Relaxed structures from a DFT study of a Ga vacancy near the interface of HfO2 on GaN(0001)

They can include metastable forms and reference structures, such as a clean host or a free molecule. Learned potentials proposed many of the starting structures, and made any amorphous part.

A periodic cell (Ga74H4Hf36N75O73, charge -1, net moment 2 μB), relaxed in HSE06:
262
Lattice="11.4785 0 0 -0.4415 11.47 0 0.3635 -0.1144 23.3649" pbc="T T T"
N 6.716 0.432 0.083
N 8.942 2.603 0.071
N 5.774 3.392 0.071
N 2.568 3.992 0.087
N 10.956 4.723 0.105
N 4.857 6.406 0.136
N 10.232 7.87 0.074
N 0.995 10.273 0.096
N 0.573 1.614 0.183
N 1.821 7.031 0.177
N 6.992 8.642 0.223
N 4.15 9.355 0.217
N 7.991 5.647 0.277
N 9.332 10.929 0.337
N 3.664 0.995 0.367
Ga 0.55 8.434 0.645
Ga 4.363 4.584 0.731
Ga 8.815 9.076 0.733
Ga 8.484 0.85 0.787
Ga 10.723 2.929 0.826
Ga 7.546 3.794 0.777
Ga 9.829 6.104 0.815
Ga 2.796 10.611 0.772
Ga 5.39 1.64 0.871
Ga 2.246 2.224 0.914
Ga 1.245 5.262 0.866
Ga 5.832 10.09 0.861
Ga 6.613 6.864 0.969
Ga 3.508 7.606 1.019
Ga -0.33 11.406 0.985
N 0.336 8.578 2.603
N 4.446 4.582 2.721
N 1.309 5.207 2.733
N 8.88 9.134 2.733
N 8.474 0.762 2.753
N 5.389 1.553 2.804
N 2.286 2.252 2.842
N 10.648 2.987 2.789
N 7.572 3.811 2.753
N 9.772 6.089 2.772
N 5.845 10.006 2.805
N 2.749 10.683 2.763
N 6.678 6.847 2.866
N 3.657 7.678 2.864
N -0.365 11.428 2.885
Ga 6.721 0.287 3.428
Ga 3.621 0.99 3.405
Ga 0.511 1.774 3.45
Ga 8.896 2.533 3.407
Ga 5.788 3.352 3.39
Ga 2.667 4.112 3.382
Ga 11.112 4.805 3.398
Ga 8.021 5.582 3.424
Ga 4.847 6.365 3.426
Ga 10.2 7.859 3.39
Ga 7.117 8.664 3.405
Ga 4.067 9.407 3.406
Ga 1.022 10.175 3.434
Ga 9.318 10.913 3.404
N 6.714 0.25 5.376
N 3.614 0.991 5.364
N 0.504 1.768 5.4
N 8.9 2.527 5.378
N 5.811 3.315 5.353
N 2.719 4.061 5.363
N 11.087 4.812 5.381
N 8.026 5.591 5.384
N 4.933 6.349 5.388
N 10.218 7.883 5.355
N 7.137 8.652 5.372
N 4.068 9.431 5.38
N 0.965 10.17 5.381
N 9.334 10.928 5.366
N 1.831 7.12 5.647
Ga 11.541 -0.021 5.988
Ga 8.471 0.741 6.012
Ga 5.381 1.519 5.968
Ga 2.287 2.271 5.968
Ga 10.659 3.041 6.026
Ga 7.579 3.807 5.994
Ga 4.479 4.577 5.987
Ga 1.373 5.285 5.989
Ga 9.789 6.098 6.012
Ga 6.694 6.868 6.001
Ga 3.647 7.651 5.981
Ga 0.467 8.419 6.019
Ga 8.892 9.153 6.015
Ga 5.824 9.934 6.001
Ga 2.739 10.68 6.001
N 11.541 -0.014 7.947
N 5.391 1.496 7.913
N 2.285 2.268 7.923
N 4.496 4.571 7.937
N 2.723 10.679 7.95
N 8.474 0.725 7.969
N 10.673 3.046 8.008
N 7.591 3.8 7.951
N 1.382 5.324 7.979
N 9.782 6.104 7.98
N 6.688 6.875 7.971
N 3.598 7.633 7.967
N 0.483 8.392 7.984
N 8.898 9.157 7.979
N 5.814 9.917 7.955
Ga 3.625 1.003 8.533
Ga 5.813 3.276 8.532
Ga 2.735 4.045 8.538
Ga 6.698 0.22 8.586
Ga 0.538 1.753 8.586
Ga 8.896 2.505 8.582
Ga 11.097 4.845 8.637
Ga 8.009 5.595 8.585
Ga 4.916 6.355 8.589
Ga 1.828 7.121 8.584
Ga 10.196 7.881 8.647
Ga 7.132 8.663 8.631
Ga 4.054 9.414 8.594
Ga 0.947 10.19 8.563
Ga 9.359 10.929 8.634
N 6.703 0.202 10.534
N 3.646 1.007 10.457
N 5.821 3.253 10.46
N 2.768 4.033 10.476
N 7.984 5.585 10.539
N 0.94 10.197 10.497
N 0.569 1.763 10.563
N 8.894 2.48 10.555
N 4.885 6.354 10.558
N 1.802 7.116 10.575
N 10.19 7.878 10.606
N 7.12 8.677 10.586
N 4.036 9.418 10.551
N 9.381 10.935 10.601
N 11.104 4.855 10.652
Ga 2.373 2.265 11.12
Ga 10.676 3.025 11.068
Ga 7.553 3.781 11.056
Ga 4.529 4.527 11.11
Ga 1.472 5.278 11.118
Ga 6.671 6.893 11.142
Ga 0.475 8.446 11.111
Ga 2.712 10.718 11.081
Ga 11.583 -0.022 11.246
Ga 8.444 0.667 11.171
Ga 5.397 1.491 11.16
Ga 3.568 7.654 11.18
Ga 9.704 6.12 11.306
Ga 8.882 9.159 11.338
Ga 5.776 9.939 11.268
O 10.594 2.78 12.915
O 7.525 3.675 12.927
O 4.805 4.223 12.935
O 2.063 5.262 12.928
H 8.859 9.251 12.893
O 2.506 11.019 12.864
O 5.355 1.276 12.959
O 2.504 2.384 13.012
O 6.415 6.894 12.983
O 0.635 8.617 12.983
O 0.335 0.073 13.114
O 8.303 0.604 13.096
O 9.264 6.238 13.083
O 3.394 7.858 13.064
O 5.651 9.918 13.129
Hf 8.82 2.457 13.91
Hf 1.536 7.034 13.88
Hf 0.694 1.921 13.977
Hf 6.437 5.098 14.079
Hf 3.914 0.824 14.171
Hf 5.139 8.036 14.178
Hf 3.343 4.329 14.325
Hf 1.231 10.189 14.332
O 4.712 6.034 14.604
Hf 6.879 11.074 14.634
O 11.445 5.978 14.681
Hf 9.441 6.174 15.021
O 6.811 8.998 14.99
O 1.87 0.798 15.14
O 9.01 4.085 15.06
O 1.496 3.408 15.171
O 3.08 10.457 15.168
O 10.462 1.808 15.345
O 2.424 5.893 15.399
O 5.566 0.387 15.543
O 7.75 1.702 15.516
O 3.968 2.527 15.457
O 1.471 8.275 15.455
O 7.443 6.279 15.564
O 6.027 4.079 15.759
O 11.329 10.143 15.793
O 8.535 10.717 15.871
O 4.288 8.381 16.095
O 9.68 7.922 16.248
Hf 0.704 4.927 16.32
Hf 10.725 0.163 16.669
Hf 6.009 2.223 16.698
Hf 7.828 8.855 16.677
Hf 9.381 3.127 16.911
O 10.012 5.245 16.878
Hf 4.182 10.381 16.862
Hf 2.977 7.117 16.975
Hf 2.51 2.214 17.055
O 6.219 10.172 17.14
Hf 0.012 8.572 17.187
O 4.648 5.838 17.288
O 2.43 4.347 17.361
Hf 6.661 5.457 17.405
O 0.77 6.592 17.449
O 11.42 3.508 17.523
O 0.86 1.142 17.555
O 7.542 3.466 17.576
O 3.564 0.531 17.704
O 2.062 8.9 17.847
O 6.849 7.505 17.886
O 9.802 1.421 18.026
O 4.436 2.843 18.101
O 10.587 10.184 18.174
O 6.122 0.928 18.349
O 8.151 9.562 18.683
Hf 3.821 4.751 18.809
O 8.417 5.873 18.818
Hf 10.366 5.675 18.867
O 4.406 9.833 18.851
O 3.072 6.727 19.028
O 10.632 7.675 19.1
Hf 11.536 2.244 19.174
O 5.869 4.876 19.247
Hf 6.348 10.572 19.179
O 2.137 2.701 19.301
Hf 4.337 1.192 19.608
O 10.103 3.742 19.584
Hf 2.848 8.871 19.714
Hf 7.764 7.602 19.751
Hf 9.629 10.464 19.94
O 11.395 0.545 20.288
O 8.351 0.157 20.437
O 2.304 10.644 20.373
O 6.375 8.939 20.491
O 5.704 0.085 20.735
O 5.559 2.517 20.684
O 1.414 5.099 20.767
O 1.379 7.866 20.905
O 9.033 8.682 20.923
O 3.93 4.692 20.958
O 10.087 5.894 21.041
O 3.995 7.872 21.119
Hf 6.148 4.417 21.166
O 6.844 6.46 21.211
O 2.954 1.462 21.303
O 11.666 2.836 21.258
O 7.94 3.419 21.258
Hf 10.852 7.823 21.279
O 11.118 9.861 21.263
Hf 7.097 1.348 21.5
Hf 2.134 3.329 21.463
Hf 2.656 6.416 21.527
Hf 1.439 -0.074 21.602
Hf 10.007 3.919 21.655
Hf 5.712 8.038 22.152
H 3.972 0.979 22.715
H 8.247 5.766 22.654
H 9.807 10.807 22.694

A periodic cell (Ga74H4Hf36N75O73, charge -2, net moment 1 μB), relaxed in HSE06:
262
Lattice="11.4785 0 0 -0.4415 11.47 0 0.3635 -0.1144 23.3649" pbc="T T T"
N 6.718 0.429 0.083
N 8.941 2.596 0.064
N 5.78 3.379 0.064
N 2.575 3.979 0.068
N 10.947 4.716 0.088
N 4.868 6.387 0.098
N 10.233 7.866 0.074
N 0.995 10.267 0.095
N 0.574 1.605 0.178
N 1.82 7.025 0.16
N 6.994 8.636 0.22
N 4.154 9.359 0.188
N 7.993 5.641 0.277
N 9.332 10.923 0.342
N 3.663 0.989 0.366
Ga 4.366 4.574 0.731
Ga 0.554 8.426 0.652
Ga 8.816 9.071 0.748
Ga 8.483 0.844 0.795
Ga 10.723 2.923 0.83
Ga 7.548 3.788 0.782
Ga 1.245 5.246 0.847
Ga 9.83 6.099 0.823
Ga 2.797 10.603 0.777
Ga 5.389 1.631 0.878
Ga 2.245 2.219 0.918
Ga 5.831 10.083 0.864
Ga 6.612 6.858 0.972
Ga 3.52 7.599 0.99
Ga -0.328 11.398 0.994
N 0.33 8.578 2.6
N 4.447 4.576 2.713
N 1.304 5.167 2.693
N 8.88 9.128 2.739
N 8.474 0.758 2.757
N 5.388 1.548 2.807
N 2.287 2.244 2.842
N 10.645 2.982 2.787
N 7.572 3.806 2.753
N 9.777 6.086 2.773
N 3.705 7.681 2.809
N 5.846 10.004 2.803
N 2.747 10.673 2.761
N 6.684 6.839 2.865
N -0.365 11.423 2.889
Ga 6.72 0.281 3.434
Ga 3.618 0.981 3.412
Ga 8.896 2.53 3.415
Ga 5.785 3.35 3.395
Ga 2.664 4.113 3.389
Ga 11.122 4.806 3.407
Ga 8.025 5.579 3.431
Ga 4.842 6.363 3.431
Ga 10.206 7.854 3.411
Ga 7.114 8.658 3.411
Ga 4.062 9.392 3.413
Ga 9.319 10.908 3.413
Ga 0.51 1.771 3.456
Ga 1.022 10.162 3.453
N 6.709 0.246 5.38
N 3.608 0.99 5.369
N 0.499 1.766 5.404
N 8.898 2.526 5.384
N 5.807 3.313 5.356
N 2.71 4.064 5.363
N 11.087 4.812 5.383
N 8.021 5.591 5.388
N 4.921 6.353 5.388
N 10.212 7.885 5.365
N 7.133 8.651 5.375
N 4.06 9.421 5.38
N 0.957 10.169 5.392
N 9.329 10.927 5.372
N 1.812 7.126 5.583
Ga 11.542 -0.029 5.993
Ga 8.467 0.739 6.015
Ga 5.375 1.517 5.969
Ga 2.281 2.281 5.97
Ga 10.664 3.051 6.028
Ga 7.575 3.808 5.995
Ga 4.467 4.583 5.984
Ga 1.387 5.371 5.969
Ga 9.793 6.1 6.013
Ga 6.676 6.868 6
Ga 3.552 7.625 5.963
Ga 0.518 8.363 6.012
Ga 8.894 9.147 6.02
Ga 5.808 9.922 6.002
Ga 2.732 10.67 6.002
N 5.387 1.497 7.916
N 2.283 2.265 7.927
N 4.492 4.571 7.94
N 11.535 -0.009 7.955
N 8.469 0.725 7.974
N 10.666 3.045 8.014
N 7.587 3.8 7.956
N 1.373 5.306 8.003
N 9.778 6.104 7.986
N 6.687 6.874 7.975
N 3.611 7.638 7.988
N 0.46 8.408 8.012
N 8.888 9.159 7.986
N 5.81 9.919 7.959
N 2.719 10.678 7.956
Ga 3.619 1 8.531
Ga 5.806 3.278 8.53
Ga 2.726 4.048 8.536
Ga 1.822 7.122 8.523
Ga 6.693 0.219 8.584
Ga 0.534 1.756 8.586
Ga 8.893 2.506 8.581
Ga 11.099 4.847 8.637
Ga 8.008 5.597 8.584
Ga 4.909 6.36 8.586
Ga 7.125 8.663 8.629
Ga 4.049 9.407 8.593
Ga 0.939 10.186 8.565
Ga 9.356 10.928 8.634
Ga 10.194 7.886 8.651
N 6.701 0.203 10.536
N 3.645 1.008 10.461
N 5.82 3.252 10.463
N 2.77 4.032 10.483
N 7.98 5.586 10.543
N 0.938 10.203 10.506
N 0.566 1.766 10.571
N 8.892 2.482 10.56
N 4.885 6.352 10.566
N 1.799 7.119 10.571
N 10.18 7.879 10.619
N 7.115 8.678 10.59
N 4.034 9.423 10.559
N 9.378 10.936 10.605
N 11.098 4.857 10.663
Ga 2.372 2.268 11.117
Ga 10.674 3.029 11.068
Ga 7.551 3.783 11.055
Ga 4.528 4.528 11.108
Ga 1.471 5.287 11.101
Ga 6.666 6.894 11.139
Ga 0.475 8.443 11.098
Ga 2.708 10.72 11.081
Ga 11.581 -0.021 11.246
Ga 8.443 0.669 11.166
Ga 5.394 1.491 11.159
Ga 3.56 7.654 11.164
Ga 9.701 6.121 11.309
Ga 8.877 9.16 11.341
Ga 5.772 9.941 11.266
O 10.593 2.781 12.92
O 7.524 3.678 12.931
O 4.809 4.224 12.939
O 2.065 5.261 12.927
H 8.842 9.262 12.898
O 2.507 11.022 12.869
O 5.356 1.277 12.962
O 2.509 2.382 13.016
O 6.418 6.901 12.987
O 0.635 8.622 12.984
O 0.334 0.073 13.12
O 8.303 0.606 13.097
O 9.256 6.234 13.09
O 3.395 7.862 13.065
O 5.653 9.924 13.133
Hf 8.819 2.46 13.907
Hf 1.54 7.036 13.868
Hf 0.696 1.921 13.973
Hf 6.436 5.105 14.076
Hf 3.912 0.828 14.17
Hf 5.137 8.04 14.172
Hf 3.34 4.333 14.317
Hf 1.232 10.189 14.328
O 4.711 6.038 14.604
Hf 6.878 11.076 14.627
O 11.447 5.981 14.681
Hf 9.444 6.171 15.023
O 6.81 9 14.993
O 1.868 0.802 15.145
O 9.018 4.083 15.064
O 1.497 3.41 15.169
O 3.078 10.462 15.173
O 10.464 1.808 15.347
O 2.424 5.895 15.397
O 5.568 0.389 15.543
O 7.75 1.704 15.514
O 3.97 2.53 15.46
O 1.475 8.273 15.454
O 7.448 6.278 15.567
O 6.034 4.084 15.76
O -0.149 10.14 15.793
O 8.537 10.719 15.869
O 4.291 8.387 16.095
Hf 0.708 4.93 16.319
O 9.681 7.923 16.25
Hf 10.73 0.164 16.667
Hf 6.012 2.228 16.692
Hf 7.83 8.862 16.676
Hf 9.39 3.128 16.913
O 10.023 5.239 16.882
Hf 4.185 10.388 16.863
Hf 2.979 7.123 16.968
Hf 2.507 2.218 17.054
O 6.221 10.175 17.145
Hf 0.013 8.574 17.188
O 4.655 5.846 17.285
O 2.436 4.353 17.36
Hf 6.668 5.459 17.407
O 11.436 3.494 17.511
O 0.766 6.592 17.455
O 0.865 1.132 17.558
O 7.548 3.468 17.576
O 3.569 0.539 17.703
O 2.062 8.903 17.846
O 6.855 7.51 17.885
O 9.806 1.42 18.027
O 4.444 2.853 18.099
O 10.59 10.187 18.174
O 6.128 0.935 18.344
O 8.155 9.573 18.682
Hf 3.828 4.76 18.804
O 8.425 5.878 18.81
Hf 10.375 5.684 18.869
O 4.406 9.844 18.853
O 3.074 6.731 19.017
O 10.621 7.685 19.098
Hf 11.542 2.243 19.172
Hf 6.351 10.581 19.184
O 2.145 2.694 19.29
O 5.873 4.885 19.25
Hf 4.348 1.21 19.604
O 10.114 3.747 19.575
Hf 7.777 7.608 19.746
Hf 2.85 8.874 19.714
Hf 9.631 10.471 19.942
O 11.399 0.547 20.288
O 8.354 0.166 20.442
O 2.298 10.632 20.386
O 6.379 8.942 20.484
O 5.71 0.099 20.734
O 5.566 2.53 20.681
O 1.42 5.094 20.75
O 3.931 4.693 20.95
O 1.375 7.862 20.892
O 9.035 8.69 20.926
O 10.092 5.899 21.036
O 3.999 7.866 21.107
Hf 6.149 4.434 21.179
O 6.862 6.465 21.197
O 2.959 1.461 21.294
O 11.673 2.836 21.252
O 7.943 3.435 21.256
Hf 10.852 7.83 21.289
O 11.118 9.866 21.266
Hf 7.101 1.364 21.511
Hf 2.143 3.328 21.458
Hf 2.655 6.416 21.518
Hf 1.44 -0.073 21.614
Hf 10.014 3.921 21.657
Hf 5.719 8.039 22.148
H 3.977 0.972 22.715
H 8.254 5.761 22.653
H 9.805 10.799 22.699

A periodic cell (Ga74H4Hf36N75O73, charge -3), relaxed in HSE06:
262
Lattice="11.4785 0 0 -0.4415 11.47 0 0.3635 -0.1144 23.3649" pbc="T T T"
N 6.714 0.431 0.082
N 8.939 2.598 0.057
N 5.78 3.38 0.059
N 2.575 3.98 0.07
N 10.943 4.718 0.074
N 4.86 6.387 0.098
N 10.212 7.863 0.069
N 0.993 10.278 0.072
N 0.574 1.614 0.171
N 1.805 7.025 0.155
N 6.985 8.639 0.22
N 4.143 9.358 0.188
N 7.985 5.642 0.276
N 9.331 10.925 0.343
N 3.663 0.992 0.369
Ga 4.364 4.576 0.733
Ga 8.484 0.843 0.795
Ga 10.722 2.929 0.831
Ga 7.549 3.791 0.783
Ga 9.825 6.103 0.825
Ga 0.523 8.439 0.767
Ga 8.813 9.074 0.773
Ga 2.782 10.604 0.781
Ga 5.387 1.631 0.881
Ga 2.242 2.219 0.925
Ga 1.243 5.259 0.853
Ga 5.82 10.082 0.873
Ga 6.607 6.862 0.977
Ga 3.489 7.595 1.005
Ga -0.323 11.393 1.006
N 0.356 8.558 2.614
N 4.452 4.572 2.714
N 1.311 5.136 2.69
N 8.84 9.138 2.748
N 8.466 0.766 2.756
N 5.383 1.549 2.809
N 2.289 2.241 2.846
N 10.638 3.003 2.786
N 7.571 3.812 2.754
N 9.779 6.1 2.769
N 3.736 7.673 2.811
N 5.826 10.009 2.807
N 2.732 10.673 2.759
N 0.067 0 2.895
N 6.689 6.836 2.868
Ga 6.716 0.281 3.431
Ga 3.607 0.967 3.409
Ga 8.897 2.534 3.411
Ga 5.789 3.348 3.395
Ga 2.67 4.103 3.388
Ga 11.122 4.829 3.402
Ga 8.041 5.59 3.427
Ga 4.857 6.356 3.432
Ga 10.272 7.901 3.361
Ga 7.103 8.664 3.412
Ga 4.039 9.391 3.408
Ga 0.977 10.103 3.408
Ga 9.324 10.907 3.399
Ga 0.503 1.786 3.454
N 6.708 0.247 5.381
N 3.608 0.988 5.37
N 0.497 1.775 5.409
N 8.898 2.528 5.384
N 5.809 3.313 5.359
N 2.715 4.06 5.367
N 11.088 4.817 5.383
N 8.024 5.592 5.39
N 4.928 6.349 5.392
N 10.21 7.89 5.354
N 7.126 8.652 5.381
N 4.056 9.421 5.38
N 0.952 10.173 5.381
N 9.326 10.931 5.369
N 1.821 7.118 5.651
Ga 11.544 -0.03 5.977
Ga 8.468 0.739 6.008
Ga 5.373 1.515 5.966
Ga 2.281 2.278 5.967
Ga 10.663 3.056 6.024
Ga 7.577 3.811 5.993
Ga 4.469 4.582 5.985
Ga 1.388 5.361 5.97
Ga 9.798 6.114 6
Ga 6.681 6.868 6
Ga 3.564 7.625 5.962
Ga 0.513 8.368 5.983
Ga 8.897 9.146 6.005
Ga 5.804 9.924 5.998
Ga 2.718 10.665 5.988
N 11.534 -0.007 7.95
N 5.387 1.497 7.917
N 2.284 2.262 7.929
N 4.494 4.569 7.944
N 8.468 0.727 7.973
N 10.664 3.046 8.015
N 7.587 3.8 7.957
N 1.372 5.294 8.011
N 9.779 6.104 7.984
N 6.69 6.872 7.979
N 3.623 7.638 7.994
N 0.456 8.411 8.008
N 8.887 9.16 7.982
N 5.809 9.921 7.96
N 2.718 10.676 7.952
Ga 3.619 0.995 8.525
Ga 5.808 3.277 8.53
Ga 2.727 4.044 8.536
Ga 1.821 7.122 8.485
Ga 6.694 0.219 8.582
Ga 0.533 1.755 8.579
Ga 8.892 2.505 8.578
Ga 11.096 4.847 8.636
Ga 8.012 5.597 8.583
Ga 4.913 6.359 8.588
Ga 10.194 7.887 8.643
Ga 7.126 8.664 8.624
Ga 4.049 9.409 8.591
Ga 0.936 10.185 8.555
Ga 9.356 10.928 8.625
N 6.702 0.203 10.537
N 3.645 1.005 10.458
N 5.822 3.251 10.465
N 2.773 4.028 10.484
N 7.983 5.584 10.547
N 0.938 10.203 10.502
N 0.566 1.766 10.569
N 8.892 2.48 10.56
N 4.888 6.349 10.569
N 1.8 7.117 10.56
N 10.179 7.878 10.619
N 7.115 8.678 10.589
N 4.035 9.424 10.56
N 9.377 10.937 10.602
N 11.097 4.856 10.667
Ga 2.372 2.265 11.114
Ga 10.674 3.028 11.068
Ga 7.553 3.781 11.059
Ga 4.529 4.526 11.11
Ga 1.474 5.289 11.092
Ga 6.668 6.894 11.138
Ga 0.478 8.439 11.087
Ga 2.707 10.718 11.079
Ga 11.581 -0.023 11.241
Ga 8.443 0.668 11.168
Ga 5.393 1.489 11.157
Ga 3.558 7.652 11.156
Ga 9.702 6.121 11.314
Ga 8.879 9.16 11.337
Ga 5.772 9.94 11.266
O 10.589 2.777 12.92
O 7.532 3.677 12.937
O 4.814 4.222 12.94
O 2.071 5.258 12.922
H 8.842 9.263 12.894
O 2.507 11.018 12.868
O 5.347 1.278 12.961
O 2.511 2.373 13.013
O 6.424 6.901 12.987
O 0.637 8.617 12.979
O 0.334 0.07 13.115
O 8.301 0.604 13.101
O 9.26 6.229 13.1
O 3.397 7.859 13.06
O 5.655 9.922 13.134
Hf 8.821 2.453 13.92
Hf 1.542 7.031 13.864
Hf 0.694 1.919 13.969
Hf 6.439 5.105 14.077
Hf 3.906 0.829 14.172
Hf 5.139 8.041 14.169
Hf 3.342 4.329 14.318
Hf 1.23 10.183 14.326
O 4.716 6.04 14.602
Hf 6.879 11.072 14.639
O 11.452 5.976 14.683
Hf 9.453 6.159 15.033
O 6.813 8.993 14.995
O 1.857 0.799 15.145
O 9.029 4.074 15.08
O 1.502 3.416 15.151
O 3.072 10.465 15.175
O 10.464 1.795 15.342
O 2.429 5.89 15.393
O 1.485 8.269 15.446
O 5.562 0.391 15.541
O 7.746 1.695 15.518
O 3.963 2.53 15.464
O 7.456 6.269 15.571
O 6.034 4.079 15.754
O 11.327 10.127 15.787
O 8.539 10.711 15.868
O 4.295 8.39 16.088
Hf 0.716 4.92 16.324
O 9.68 7.909 16.258
Hf 10.739 0.157 16.665
Hf 6.006 2.228 16.697
Hf 7.83 8.857 16.682
Hf 9.4 3.125 16.934
O 10.053 5.221 16.899
Hf 4.183 10.389 16.864
Hf 2.982 7.125 16.96
Hf 2.491 2.217 17.067
O 6.22 10.182 17.137
Hf 0.016 8.57 17.198
O 4.656 5.838 17.277
O 2.437 4.356 17.367
Hf 6.663 5.458 17.41
O 0.776 6.592 17.449
O 11.477 3.429 17.461
O 0.874 1.085 17.572
O 7.549 3.472 17.577
O 3.575 0.546 17.699
O 2.063 8.909 17.84
O 6.84 7.512 17.883
O 9.806 1.409 18.026
O 4.446 2.862 18.101
O 10.577 10.182 18.169
O 6.128 0.937 18.342
O 8.142 9.573 18.684
Hf 3.827 4.77 18.814
O 8.427 5.902 18.808
O 4.405 9.837 18.848
Hf 10.373 5.72 18.882
O 3.085 6.74 18.998
O 10.651 7.708 19.091
Hf 11.547 2.229 19.169
Hf 6.343 10.585 19.187
O 2.15 2.664 19.275
O 5.874 4.897 19.254
O 10.131 3.754 19.534
Hf 4.341 1.224 19.607
Hf 2.845 8.87 19.716
Hf 7.749 7.617 19.757
Hf 9.628 10.466 19.942
O 11.384 0.546 20.294
O 8.348 0.164 20.442
O 2.297 10.633 20.382
O 6.366 8.951 20.498
O 5.703 0.106 20.732
O 5.572 2.535 20.677
O 1.452 5.081 20.731
O 1.377 7.85 20.883
O 9.037 8.676 20.914
O 3.944 4.689 20.957
O 10.112 5.899 21.025
O 3.997 7.859 21.102
O 11.67 2.841 21.237
O 7.949 3.439 21.246
Hf 6.147 4.44 21.19
O 6.858 6.466 21.203
O 2.965 1.466 21.294
Hf 10.86 7.84 21.326
O 11.115 9.868 21.262
Hf 7.099 1.366 21.515
Hf 2.142 3.325 21.48
Hf 2.655 6.419 21.54
Hf 1.444 -0.08 21.629
Hf 10.019 3.921 21.649
Hf 5.705 8.043 22.172
H 3.977 0.975 22.718
H 8.246 5.763 22.653
H 9.805 10.797 22.7
